Simulation summary

With MACE-MPA-0 (machine-learned potential), we obtain for AsPd2Te (P-6m2) a formation energy per atom of -0.31 eV per atom.